DFT results

- bare (0001)-oriented ruthenium surface, ordered monolayer of the carboxylic acid C11H5F17O2 (R-COOH → RCOO* + ½ H2, R = 1H,1H,2H,2H-perfluorodecyl), 2.65 molecules per nm², 1 per cell: r2SCAN+rVV10 on rev-vdW-DF2 geometries (remark: this kind of calculation missed its lab check; such changes were mostly too negative) overlayer-induced change in work function ΔW -0.58 eV
- bare (110)-oriented molybdenum surface, ordered monolayer of the thiol C6H6S (R-SH → RS* + ½ H2, R = phenyl), 4.77 molecules per nm², 2 per cell: BEEF-vdW on rev-vdW-DF2 geometries (remark: this kind of calculation missed its lab check; such changes were mostly too negative) overlayer-induced change in work function ΔW -1.58 eV
- bare (0001)-oriented cobalt surface, ordered monolayer of the phosphonic acid C11H23O3P (R-PO(OH)2 → RPO3H* + ½ H2, R = undec-10-enyl), 3.17 molecules per nm², 1 per cell: rev-vdW-DF2 (remark: this kind of calculation missed its lab check; such changes were mostly too negative) overlayer-induced change in work function ΔW -0.94 eV
- pristine Cu$_2$O(111), ordered monolayer of the amine C6H7N (R-NH2 → RNH2*, R = phenyl), 4.84 molecules per nm², 3 per cell: optB88-vdW on rev-vdW-DF2 geometries (remark: this kind of calculation missed its lab check; such changes were mostly too negative; a non-stoichiometric surface may be more stable; not every molecule is bonded to the surface; includes a rearrangement of the surface) ΔWF upon coating (vacuum-level offset, band bending not included) -1.67 eV
- bare Cu(111), ordered monolayer of the alkyne C8H6 (R-C≡CH → RCC* + ½ H2, R = phenyl), 3.64 molecules per nm², 1 per cell: r2SCAN+rVV10 on rev-vdW-DF2 geometries (remark: this kind of calculation missed its lab check; such changes were mostly too negative) overlayer-induced change in work function ΔW -1.64 eV
- bare monoclinic HfO2(-111), ordered monolayer of the phosphonic acid C8H19O3P (R-PO(OH)2 → RPO3H* + H*, R = octyl, H* on a surface anion), 2.29 molecules per nm², 1 per cell: rev-vdW-DF2 (remark: this kind of calculation missed its lab check; such changes were mostly too negative; protons moved, so the layer isn't quite the equation's product) ΔWF upon coating (vacuum-level offset, band bending not included) -1.29 eV
- OH-terminated α-Al$_2$O$_3$(0001) with a bridging OH density of 15.3 nm⁻², ordered monolayer of the silanetriol C11H26O3Si (O-H* + R-Si(OH)3 → O-Si(OH)2R* + H2O, R = undecyl), 5.11 molecules per nm², 1 per cell: rev-vdW-DF2 (remark: this kind of calculation missed its lab check; such changes were mostly too negative; the silanes aren't cross-linked) ΔWF upon coating (vacuum-level offset, band bending not included) 0.94 eV
- (0001) face of α-quartz (SiO$_2$) carrying 9.7 geminal silanol groups per square nanometre, ordered monolayer of the silanetriol C2H8O3Si (O-H* + R-Si(OH)3 → O-Si(OH)2R* + H2O, R = ethyl), 3.25 molecules per nm², 2 per cell: BEEF-vdW on rev-vdW-DF2 geometries (remark: this kind of calculation missed its lab check; such changes were mostly too negative; the silanes aren't cross-linked) ΔWF upon coating (vacuum-level offset, band bending not included) -0.91 eV
- clean (101) facet of anatase-phase TiO$_2$, ordered monolayer of the phosphonic acid C18H39O3P (R-PO(OH)2 → RPO3H* + H*, R = octadecyl, H* on a surface anion), 2.58 molecules per nm², 1 per cell: BEEF-vdW on rev-vdW-DF2 geometries (remark: this kind of calculation missed its lab check; such changes were mostly too negative) ΔWF upon coating (vacuum-level offset, band bending not included) -1.29 eV
- bare Au(111), ordered monolayer of the phosphonic acid C18H39O3P (R-PO(OH)2 → RPO3H* + ½ H2, R = octadecyl), 3.92 molecules per nm², 2 per cell: rev-vdW-DF2 (remark: this kind of calculation missed its lab check; such changes were mostly too negative; without the herringbone reconstruction) overlayer-induced change in work function ΔW -0.84 eV
- bare Pt(111), ordered monolayer of the thiol C12H26S (R-SH → RS* + ½ H2, R = dodecyl), 5 molecules per nm², 1 per cell: r2SCAN+rVV10 on rev-vdW-DF2 geometries (remark: this kind of calculation missed its lab check; such changes were mostly too negative) overlayer-induced change in work function ΔW -2.33 eV
- bare (110)-oriented tungsten surface, ordered monolayer of the amine C8H19N (R-NH2 → RNH2*, R = octyl), 4.04 molecules per nm², 2 per cell: BEEF-vdW on rev-vdW-DF2 geometries (remark: this kind of calculation missed its lab check; such changes were mostly too negative) overlayer-induced change in work function ΔW -2.71 eV